DFT (r2SCAN) run on Ti-Au-Zn compound TiAu2Zn2 in Cmcm, #63 finished: ε1 at 633 nm = 0.64, imaginary part of the dielectric function at 633 nm = 19
DFT (r2SCAN) run on Sr-Pt-In compound Sr2Pt4In3 in Cmce, #64 finished: ε1 at 633 nm = -7.2, imaginary part of the dielectric function at 633 nm = 13
DFT (r2SCAN) run on Sr2Pd12P7 (strontium palladium phosphide) in P-3, #147 finished: ε1 at 633 nm = -5.6, imaginary part of the dielectric function at 633 nm = 16
DFT (r2SCAN) run on La3Rh7P2 (lanthanum rhodium phosphide) in Cmmm, #65 finished: ε1 at 633 nm = 0.19, imaginary part of the dielectric function at 633 nm = 27
DFT (r2SCAN) run on Ir6Al2B in Fm-3m finished: ε1 at 633 nm = 9.6, imaginary part of the dielectric function at 633 nm = 16
r2SCAN+rVV10 run on ScSnTe in P4/nmm finished: ε1 at 633 nm = 8.8, imaginary part of the dielectric function at 633 nm = 12
r2SCAN+rVV10 run on Au2SbF8 in C2/m, #12 finished: ε1 at 633 nm = 2.0, imaginary part of the dielectric function at 633 nm = 0.37
DFT (r2SCAN) run on NiCuGa in Cm finished: ε1 at 633 nm = -4.8, imaginary part of the dielectric function at 633 nm = 11
DFT (r2SCAN) run on Ti-Ta-Nb compound TiTaNb2 in P4/mmm, #123 finished: ε1 at 633 nm = -5.2, imaginary part of the dielectric function at 633 nm = 10
DFT (r2SCAN) run on Pd-Ag-Bi compound Pd8AgBi2 in C2/m, #12 finished: ε1 at 633 nm = -7.3, imaginary part of the dielectric function at 633 nm = 21
DFT (r2SCAN) run on Y2NiAs (yttrium nickel arsenide) in Amm2, #38 finished: ε1 at 633 nm = 5.3, imaginary part of the dielectric function at 633 nm = 15
DFT (r2SCAN) run on Y-Ga compound YGa2 in I4_1/amd, #141 finished: ε1 at 633 nm = 4.8, imaginary part of the dielectric function at 633 nm = 13
DFT (r2SCAN) run on Pd4AgSe in P21/m finished: ε1 at 633 nm = -5.9, imaginary part of the dielectric function at 633 nm = 21
DFT (r2SCAN) run on Ba-Mg-Rh-Zn compound BaMgRhZn2 in P4/mmm, #123 finished: ε1 at 633 nm = 6.2, imaginary part of the dielectric function at 633 nm = 11
DFT (r2SCAN) run on YPd2In2 in P4/nmm finished: ε1 at 633 nm = -6.8, imaginary part of the dielectric function at 633 nm = 9.1
DFT (r2SCAN) run on Re2Co21B6 (rhenium cobalt boride) in Fm-3m, #225 finished: ε1 at 633 nm = -1.4, imaginary part of the dielectric function at 633 nm = 31
DFT (r2SCAN) run on Ta5Nb5W2 in C2/m finished: ε1 at 633 nm = -0.82, imaginary part of the dielectric function at 633 nm = 17
DFT (r2SCAN) run on LaPt2Ga in Pnma finished: ε1 at 633 nm = 5.4, imaginary part of the dielectric function at 633 nm = 27
DFT (r2SCAN) run on SrYPd2In4 in Amm2 finished: ε1 at 633 nm = -1.4, imaginary part of the dielectric function at 633 nm = 19
DFT (r2SCAN) run on La-Pd-Cu compound La3Pd3Cu2 in Cmcm, #63 finished: ε1 at 633 nm = -3.1, imaginary part of the dielectric function at 633 nm = 14
DFT (r2SCAN) run on La-Cu-Al compound LaCuAl5 in P4/mmm, #123 finished: ε1 at 633 nm = 2.5, imaginary part of the dielectric function at 633 nm = 30
DFT (r2SCAN) run on Hf-Zr-Ni compound HfZr2Ni2 in P4/mbm, #127 finished: ε1 at 633 nm = -6.3, imaginary part of the dielectric function at 633 nm = 19
DFT (r2SCAN) run on Ca-La-Ga compound CaLaGa4 in Immm, #71 finished: ε1 at 633 nm = -1.3, imaginary part of the dielectric function at 633 nm = 16
DFT (r2SCAN) run on ErZnAl in P63/mmc finished: ε1 at 633 nm = -4.7, imaginary part of the dielectric function at 633 nm = 12
DFT (r2SCAN) run on Mg-Ag compound Mg4Ag in I4/m, #87 finished: ε1 at 633 nm = -34, imaginary part of the dielectric function at 633 nm = 18
DFT (r2SCAN) run on In-Ga-Sn compound InGaSn3 in P2_1/m, #11 finished: ε1 at 633 nm = -29, imaginary part of the dielectric function at 633 nm = 26
DFT (r2SCAN) run on Sc-Ni-In compound Sc2Ni2In in P4/mbm, #127 finished: ε1 at 633 nm = -3.5, imaginary part of the dielectric function at 633 nm = 19
DFT (r2SCAN) run on Y-Ru-In compound Y2RuIn8 in P4/mmm, #123 finished: ε1 at 633 nm = -5.7, imaginary part of the dielectric function at 633 nm = 28
DFT (r2SCAN) run on Ca2IrPtN (calcium iridium platinum nitride) in P4/mmm, #123 finished: ε1 at 633 nm = -7.1, imaginary part of the dielectric function at 633 nm = 13
DFT (r2SCAN) run on Re-Ir compound ReIr in P-6m2, #187 finished: ε1 at 633 nm = 18, imaginary part of the dielectric function at 633 nm = 23
DFT (r2SCAN) run on Hf2Pt9Au in P4/mmm finished: ε1 at 633 nm = 9.5, imaginary part of the dielectric function at 633 nm = 36
DFT (r2SCAN) run on Sc3CuN (scandium copper nitride) in Imma, #74 finished: ε1 at 633 nm = 5.5, imaginary part of the dielectric function at 633 nm = 13